PBEsol ΔSCF on r2SCAN geometries run on silicon-I, pair made of a substitutional bismuth atom and a substitutional nitrogen atom, charge 0, atom: Si with 1 N at 1.84 Å and 3 Si at 2.34 to 2.44 Å, 1.8 Å from the defect (remark: such values missed their lab check; one k-point can split like atoms by about 0.3 eV; the frozen core may make Si's shifts 10 to 20% too large) finished: Si 2p core-level shift (CLS) referenced to the ideal bulk crystal = 0.86 eV
DFT (PBEsol) run on Cu3 cluster on a (0001)-oriented α-Al2O3 substrate fluorinated to a surface density of 15.3 bridging F/nm², best structure from the search, no reaction with the substrate (remark: the same calculation in r2SCAN+rVV10 missed its lab check) finished: cluster binding energy per atom vs. separated adatoms on the surface (positive = bound) = 1.44 eV, dissociation energy for loss of one atom as an isolated adatom = 1.76 eV, E/atom above the bulk metal = 2.62 eV, average binding energy per atom of the supported cluster, free-atom reference (positive = bound) = 1.46 eV
B3LYP-D4/C-PCM run on second intermediate in the aqueous oxidation of the Ga-As bond of Ga(OH)2(H2O)-AsH2 (a cluster model of GaAs) by Br2, 3 further explicit waters, etchant at 1 mol/L, multistep oxidation; at this point: with the bond whole and no new group other than water on the metal after the oxidant has split finished: gallium–arsenic separation along the bond to the leaving group = 2.520 Å
r2SCAN+rVV10+SOC run on Nb on W's site beside N on S's site in free-standing monolayer 2H-WS2 (remark: such values missed their lab check) finished: acceptor level (0/−1) above Ev = 0.66 eV, acceptor level (0/−1) below Ec = 1.05 eV, vacuum-aligned ε(0/-1) = -5.06 eV, double acceptor level (−1/−2) above Ev = 1.75 eV, double acceptor level (−1/−2) below Ec = -0.04 eV, vacuum-aligned ε(-1/-2) = -3.98 eV
ωB97M-V//ωB97X-D3(BJ) run on gas-phase dissociation SiH2MeCl⁺ → SiH2Me⁺ + Cl (remark: not checked against measurements) finished: energy of dissociation at 0 K = 1.61 eV
scalar-relativistic ωB97M-V run on an isolated pair of neutral Si and Rb atoms, lowest electronic state found, head-on collision, by centre-of-mass energy (remark: not checked against measurements) finished: distance of closest approach r0 at E = 1000 eV = 0.512 Å, distance of closest approach r0 at E = 3000 eV = 0.3349 Å
ωB97X-D3(BJ) run on gaseous Hf(NH2)4, name: tetraamidohafnium finished: Hf–N interatomic distance (central atom to ligand) = 2.052 Å, smallest angle between two Hf–N bonds at the same Hf atom = 108 degrees, max. bond angle N-Hf-N = 110 degrees
r2SCAN-D4//ωB97X-D3(BJ) run on gas-phase negative ion formation via e⁻ + ClNO2 → ClNO + O⁻ (remark: not checked against measurements) finished: Eth (thermochemical, 0 K) = 1.80 eV